First-principles data

r2SCAN predicts that trigonal V$_2$MoBaO$_8$ (P-3m1) has a formation enthalpy of -2.7 eV atom⁻¹.
PBEsol gives trigonal Be$_4$Mg$_2$Se$_3$Te$_3$ (P3m1) a formation enthalpy of -0.6 eV atom⁻¹.
r2SCAN gives monoclinic Ti$_2$CN (C2/m) a formation enthalpy of -1.6 eV atom⁻¹.
PET-OMat-S (machine-learned potential) predicts that tetragonal Al$_5$PdY (P4/mmm) has a formation enthalpy of -0.5 eV atom⁻¹.